Simulation summary

r2SCAN gives an atomically thin sheet of HfSnTeS₃ a nearest-neighbor distance averaged over all atoms of 2.582 angstrom, an out-of-plane distance between the outermost atoms of 3.361 angstrom, a cell length a of 3.688 angstrom, a b of 6.631 angstrom and an avg. NN distance at the Hf site (4 neighbors) of 2.517 angstrom.
r²SCAN+D3(BJ) predicts that ordered SnS₀.₅Se₁.₅ [Cm] (at the lattice parameters of Ge₂SSe₃) has a nearest-neighbor distance averaged over all atoms of 2.465 angstrom and an avg. NN distance at the Sn site (4 neighbors) of 2.495 angstrom.
r2SCAN predicts that Ba2PtCu [R3m] (-2.25% biaxial strain in the (0001) plane, other dimensions held) has a nearest-neighbor distance averaged over all atoms of 2.903 angstrom, a minimum first-shell coordination distance d_min of Pt of 2.538 angstrom and a distance from Pt to its farthest first-shell neighbor of 2.538 angstrom.
HSE06 predicts that KYbO₂ [R3̄m] (at the lattice parameters of RbYbO₂) has a nearest-neighbor distance averaged over all atoms of 2.421 angstrom and an avg. NN distance at the K site (6 neighbors) of 2.875 angstrom.
PBEsol predicts that FeCoNi6 [Cmcm] (+1% biaxial strain in the (010) plane, other dimensions held) has a nearest-neighbor distance averaged over all atoms of 2.455 angstrom, a minimum first-shell coordination distance d_min of Ni of 2.450 angstrom and a distance from Ni to its farthest first-shell neighbor of 2.514 angstrom.
r2SCAN predicts that YSn2 [Cmcm] (+2.4% biaxial strain in the (001) plane, other dimensions held) has a nearest-neighbor distance averaged over all atoms of 3.099 angstrom, a minimum first-shell coordination distance d_min of Y of 3.203 angstrom and a distance from Y to its farthest first-shell neighbor of 3.547 angstrom.
r2SCAN gives Ta₂Ga [I4/mmm] (at the lattice parameters of Ta₂Cd) a nearest-neighbor distance averaged over all atoms of 2.882 angstrom and an avg. NN distance at the Ga site (14 neighbors) of 3.110 angstrom.
r2SCAN predicts that Nb₂MoO₈ [Cmm2] (at the lattice parameters of V₂MoO₈) has a nearest-neighbor distance averaged over all atoms of 1.799 angstrom and an avg. NN distance at the Nb site (5 neighbors) of 1.910 angstrom.
PBEsol predicts that NpCl3 [P63/m] (+1.5% uniaxial strain along [0001], other dimensions held) has a nearest-neighbor distance averaged over all atoms of 2.866 angstrom, a minimum first-shell coordination distance d_min of Cl of 2.866 angstrom and a distance from Cl to its farthest first-shell neighbor of 2.867 angstrom.
r²SCAN+rVV10 gives CuSnOS [P4/nmm] (on the lattice of CuGeOS) a nearest-neighbor distance averaged over all atoms of 2.229 angstrom and an avg. NN distance at the Sn site (4 neighbors) of 2.134 angstrom.
r2SCAN gives Y₂Pt₂Ga₃ [C2/m] (at the lattice parameters of Y₂Ni₂Ga₃) a nearest-neighbor distance averaged over all atoms of 2.615 angstrom and an avg. NN distance at the Pt site (10 neighbors) of 2.753 angstrom.
PBEsol gives ReW₃O₁₂ [Im3̄m] (at the lattice parameters of U₃ReO₁₂) a nearest-neighbor distance averaged over all atoms of 2.012 angstrom and an avg. NN distance at the W site (6 neighbors) of 2.037 angstrom.
r2SCAN predicts that PtPd15 [P-6m2] (on the lattice of PtAu15) has a nearest-neighbor distance averaged over all atoms of 2.861 angstrom and an avg. NN distance at the Pd site (12 neighbors) of 2.911 angstrom.
r²SCAN+D3(BJ) predicts that W₂V₂S₅Te₃ [Pm] (ε_biax = -2.25% in the (100) plane, all other strains zero) has a nearest-neighbor distance averaged over all atoms of 2.433 angstrom, a minimum first-shell coordination distance d_min of V of 2.300 angstrom and a distance from V to its farthest first-shell neighbor of 2.388 angstrom.
HSE06 predicts that GeTiO₃ [P4mm] (at the lattice parameters of GeZrO₃) has a nearest-neighbor distance averaged over all atoms of 1.939 angstrom and an avg. NN distance at the Ti site (5 neighbors) of 1.984 angstrom.
r2SCAN predicts that Co₄Cu [I4/m] (at the lattice parameters of Ir₄Cu) has a nearest-neighbor distance averaged over all atoms of 2.630 angstrom and an avg. NN distance at the Co site (12 neighbors) of 2.693 angstrom.
HSE06 gives Ba₂HfOS₃ [Immm] (ε_biax = +1% in the (001) plane, all other strains zero) a nearest-neighbor distance averaged over all atoms of 2.594 angstrom, a minimum first-shell coordination distance d_min of O of 2.078 angstrom and a distance from O to its farthest first-shell neighbor of 2.078 angstrom.
HSE06 predicts that BaCdBiF [P4/nmm] (at the lattice parameters of BaMgBiF) has a nearest-neighbor distance averaged over all atoms of 2.848 angstrom and an avg. NN distance at the Cd site (8 neighbors) of 3.143 angstrom.
r²SCAN+rVV10 gives MoHf2Se3Te3 [P3m1] (on the lattice of MoW2Se3Te3) a nearest-neighbor distance averaged over all atoms of 2.666 angstrom and an avg. NN distance at the Hf site (6 neighbors) of 2.659 angstrom.
r2SCAN gives LaTlS₂ [R3̄m] (at the lattice parameters of LaTlSe₂) a nearest-neighbor distance averaged over all atoms of 3.084 angstrom and an avg. NN distance at the S site (6 neighbors) of 3.206 angstrom.
r2SCAN predicts that HgBiAsSe [R3m] (at the lattice parameters of HgInAsSe) has a nearest-neighbor distance averaged over all atoms of 2.596 angstrom and an avg. NN distance at the Bi site (4 neighbors) of 2.770 angstrom.
r2SCAN gives NbPt3 [P21/m] (-3.6% biaxial strain in the (010) plane, other dimensions held) a nearest-neighbor distance averaged over all atoms of 2.685 angstrom, a minimum first-shell coordination distance d_min of Pt of 2.659 angstrom and a distance from Pt to its farthest first-shell neighbor of 2.806 angstrom.
HSE06+D3 gives C₄O₂Se₄ [P2₁/c] (ε_biax = +1.5% in the (010) plane, all other strains zero) a nearest-neighbor distance averaged over all atoms of 1.500 angstrom, a minimum first-shell coordination distance d_min of O of 1.201 angstrom and a distance from O to its farthest first-shell neighbor of 1.201 angstrom.
PBEsol predicts that Fe₂CoMn₃Ni₂ [R3m] (at the lattice parameters of Fe₂CoPd₃Ni₂) (remark: doubtful) has a nearest-neighbor distance averaged over all atoms of 2.557 angstrom and an avg. NN distance at the Mn site (12 neighbors) of 2.602 angstrom.